We ran vdW-DF-cx on the Y-Ni-Li-Al compound Y3NiLi2Al3 (P-62m, hexagonal) and found that its density of states within about 0.2 eV of the Fermi level is 0.967 states/eV per atom and its largest spin moment on one atom is 0.000 μB.
When Ag4CuSi (P4/mmm) is calculated with AM05, the density of states within about 0.2 eV of the Fermi level is 0.369 states/eV per atom.
We ran HSE on Cu2Ir (Cmcm) and found that its density of states within about 0.2 eV of the Fermi level is 0.531 states/eV per atom.
We ran TM on the Mo-Ir-Ag-Al compound Mo3IrAgAl3 (P3m1, trigonal) (remark: doubtful: the average over energy may be far from the value at the Fermi level itself, and can even change the other way) and found that its density of states within about 0.2 eV of the Fermi level is 0.554 states/eV per atom.